| Compound | Space group | System | Theory | Remark | Result |
|---|---|---|---|---|---|
| clean NiAl(110) surface | - | surface Al atom (bonded to 6 Ni and 2 Al, and to N of the adsorbate; 0.2 Å above the adsorbate-free surface's top heavy atom) beside intact adsorbed NH3, adsorbate coverage of 1.08 per nm² | PBEsol ΔSCF on r2SCAN+rVV10 geometries | its lab check passed, but had no case like this; its calibration, in a metal, may not carry over | binding energy of the Al 2p3/2 photoemission line (zero at the Fermi level, calibrated using one measured line) 72.82 eV |
| oxygen vacancy in amorphous In–Ga–O (In:Ga = 1:5) | - | model 6 (180 atoms/cell) | HSE06 (relaxed in HSE06) + transition-state theory with r2SCAN prefactors | a learned potential made the glass; not checked against measurements; corrected for the glass's own relaxation | common logarithm of the defect's effective diffusion coefficient in cm² s⁻¹, 100 °C, E_F = E_C, trapping at charge 0 included -34.1; common logarithm of the defect's effective diffusion coefficient in cm² s⁻¹, 200 °C, E_F = E_C, trapping at charge 0 included -27.0; common logarithm of the defect's effective diffusion coefficient in cm² s⁻¹, 300 °C, E_F = E_C, trapping at charge 0 included -22.4; common logarithm of the defect's effective diffusion coefficient in cm² s⁻¹, 400 °C, E_F = E_C, trapping at charge 0 included -19.1 |
| F added to a threefold-coordinated C atom (bonded to three Si) near the 4H-SiC(0001)–Al2O3 interface | - | 1.0 Å deep in 4H-SiC, interface 2, C-face (000-1) 4H-SiC/Al2O3 | r2SCAN | one site in one model; the site was built around H, so may be tight; a lower structure may be missing; not checked against measurements | F binding energy at fixed charge state q = 0 (free-atom reference, positive = bound) 4.11 eV; E_b(F) (free-atom reference, E_F = E_V of 4H-SiC, positive if bound) 4.11 eV; energy cost of removing the bound F as a free atom with E_F at mid-gap of 4H-SiC 5.47 eV; binding energy relative to an isolated F atom with the Fermi level at the conduction band minimum of 4H-SiC (positive = bound) 6.77 eV |
| antipolar orthorhombic Pbca Hf0.5Zr0.5O2 with a lutetium cation fraction of 6.25% and a compensating oxygen-vacancy concentration of 1.56% of O sites | - | σ = 0, single SQS configuration, Hf15Zr15Lu2O63 | r2SCAN | not checked against measurements | relative energy (polar Pca2_1 phase = 0) -10.1 meV per formula unit |
| amorphous-phase InGaZnO4 | - | O atom (bonded to 1 In, 1 Ga and 1 Zn at 1.83 to 2.06 Å), defect-free, melt-quenched sample 5 | r2SCAN | such values missed their lab check; a learned potential made the glass; the sign means little, as η is near 1 | ¹⁷O quadrupolar coupling constant C_Q -4.53 MHz; quadrupole asymmetry parameter η 0.94 |
| gaseous MoF(OH)⁺ | - | cation of: fluoro(hydroxo)molybdenum | ωB97M-V//ωB97X-D3(BJ) | - | ground-state multiplicity 4 |
| tetragonal CaNi2Ge2 | No. 139 | monocrystalline with (100) top facet, current flow in the plane of that facet and normal to [010], zero surface specularity | r2SCAN + a Boltzmann size-effect model | not checked against measurements; its bulk resistivity comes from a calculation that missed its lab check | thin-film resistivity at 295 K and 5 nm thickness 24.1 μΩ-cm; thin-film resistivity at 295 K and 10 nm thickness 20.3 μΩ-cm; thin-film resistivity at 295 K and 20 nm thickness 18.2 μΩ-cm |
| interstitial C at the coincidence interface of C54 TiSi2(001) with Ta-terminated WC-type TaN(0001) | - | one solute atom per 1.38 nm², matched at 7:19 surface cells, rotated by 4.2°, TaN strained by -1.2% and -1.8%, with a the shortest axis and c the longest | r2SCAN | not checked against measurements; an idealized interface, with no sites tried inside the TaN; the host has moments that may be an artifact | segregation energy at the most stable site, relative to an interstitial site in bulk TiSi2 (negative = favourable) -2.18 eV |